Simulation summary

Al3InN3P (Cm, No. 8), neutral In-on-Al antisite (site 1 of 3), 24-atom host supercell, chemical potentials taken from the elemental phases; PBE+D3 (remark: doubtful: it includes the strain energy of another functional's geometry); formation enthalpy 1.78 eV
Mo2WNbS8 (P1, No. 1), neutral vacant S site (site 3 of 8), 24-atom host supercell, chemical potentials taken from the elemental phases; MACE-MPA-0 (machine-learned potential) (remark: doubtful: it includes the strain energy of another functional's geometry); formation enthalpy 2.89 eV
InSc4N5 (Immm, No. 71), neutral vacant N site (site 2 of 3), 30-atom host supercell, chemical potentials taken from the elemental phases; PBEsol (remark: doubtful: it includes the strain energy of another functional's geometry); formation enthalpy 2.92 eV
Cd3Os4Si3 (C2/m, No. 12), neutral vacant Cd site (next to 4 Cd and 8 Os), 30-atom host supercell, chemical potentials taken from the elemental phases; PET-MAD-S 1.6 (machine-learned potential); formation enthalpy 0.56 eV
In3GaSe3S (P3m1), neutral In vacancy (next to 1 In and 3 Se), 32-atom cell, from the pure elements; PBE+D3(BJ); formation enthalpy 2.73 eV
Li2TaNbO6 (R3), neutral Li vacancy (site 1 of 2), 40-atom cell, from the pure elements; PET-OMat-S (machine-learned potential); formation enthalpy 4.16 eV
Al2CS (R3m, No. 160), neutral vacant Al site (3-fold site), 28-atom host supercell, chemical potentials taken from the elemental phases; MACE-MPA-0 (machine-learned potential); formation enthalpy 4.83 eV
Sn3SiGe4 (P3m1, No. 156), neutral vacant Ge site (site 2 of 4), 32-atom host supercell, chemical potentials taken from the elemental phases; PBEsol (remark: doubtful); formation enthalpy 1.68 eV
Nb2Ta2HfC5 (Cm, No. 8), neutral vacant C site (site 5 of 5), 30-atom host supercell, chemical potentials taken from the elemental phases; SevenNet-0 (machine-learned potential); formation enthalpy 0.94 eV
PtIrGeSi (Pmc21, No. 26), neutral Ir-on-Si antisite, 32-atom host supercell, chemical potentials taken from the elemental phases; PBE (remark: doubtful: it includes the strain energy of another functional's geometry); formation enthalpy 3.68 eV
Zn2MgO3 (Pmm2, No. 25), neutral vacant O site (site 4 of 4), 24-atom host supercell, chemical potentials taken from the elemental phases; MACE-MPA-0 (machine-learned potential); formation enthalpy 5.31 eV
SiGe (Pmc21, No. 26), neutral vacant Si site (next to 2 Ge and 2 Si), supercell size: 24 atoms, chemical potential limit: Ge-rich; PBE; formation enthalpy 2.36 eV
Ti3CN2 (P-3m1, No. 164), neutral C-on-N antisite, 24-atom host supercell, chemical potentials taken from the elemental phases; MACE-MPA-0 (machine-learned potential); formation enthalpy 1.70 eV
Ga5PAs4 (Cm, No. 8), neutral vacant Ga site (site 4 of 5), 30-atom host supercell, chemical potentials taken from the elemental phases; MACE-MPA-0+D3(BJ) (machine-learned potential); formation enthalpy 2.76 eV
NbTiBa2O6 (P4/mmm, No. 123), neutral H interstitial defect, 30-atom host supercell, chemical potentials taken from the elemental phases; BLYP (remark: doubtful: it includes the strain energy of another functional's geometry); formation enthalpy 1.83 eV
zinc-blende InAs, neutral vacant In site, supercell size: 32 atoms, chemical potential limit: As-rich; LDA; formation enthalpy 2.93 eV
hexagonal WSi2, neutral H interstitial defect, supercell size: 27 atoms, chemical potential limit: W-rich; PBE; formation enthalpy 2.13 eV
Hg5CdTe6 (P31m, No. 157), neutral vacant Hg site (site 1 of 2), 36-atom host supercell, chemical potentials taken from the elemental phases; PW91 (remark: doubtful: it includes the strain energy of another functional's geometry); formation enthalpy 1.00 eV
WMoGe2Si2 (P4mm), neutral Ge-on-Si antisite (next to 5 Ge, 4 Mo and 1 W), 24-atom cell, from the pure elements; PET-OMAD-S (machine-learned potential); formation enthalpy 0.53 eV
NbTaS3Se (P3m1, No. 156), neutral vacant Se site, 24-atom host supercell, chemical potentials taken from the elemental phases; PET-OMat-S (machine-learned potential) (remark: doubtful: it includes the strain energy of another functional's geometry); formation enthalpy 2.15 eV
Sc2CS (R3m, No. 160), neutral vacant C site, 28-atom host supercell, chemical potentials taken from the elemental phases; MACE-MPA-0 (machine-learned potential); formation enthalpy 0.07 eV
4H-MnBaO3, neutral vacant Ba site (site 1 of 2), 40-atom host supercell, chemical potentials taken from the elemental phases; BLYP (remark: not the ground state; doubtful: it includes the strain energy of another functional's geometry); formation enthalpy 7.72 eV
BeLiP (P4/nmm, No. 129), neutral vacant P site, 48-atom host supercell, chemical potentials taken from the elemental phases; PBE; formation enthalpy 3.55 eV
PdTaNbS6 (Cm), neutral S interstitial, 27-atom cell, from the pure elements; PET-OMat-S (machine-learned potential) (remark: doubtful: it includes the strain energy of another functional's geometry); formation enthalpy 1.90 eV